Computed values

Formula	Symmetry	System	Theory	Result
TiSi2 (titanium disilicide)	-	(001)-oriented slab, t ≈ 7 Å, outermost Si atoms replaced with Sn	GGA-PBE	density of states within about 0.2 eV of the Fermi level 0.581 states/eV per atom
AuGa2	Fm-3m	(111) facet, t_film = 14.1 Å	GGA-PBEsol	density of states within about 0.2 eV of the Fermi level 0.379 states/eV per atom
TiVSi4	Amm2	(010) facet, t_film = 5.2 Å	GGA-PBEsol	density of states within about 0.2 eV of the Fermi level 0.730 states/eV per atom
W	Im-3m	-	DFT-LDA	density of states within about 0.2 eV of the Fermi level 0.479 states/eV per atom; mean Fermi velocity 8.282 10⁵ m/s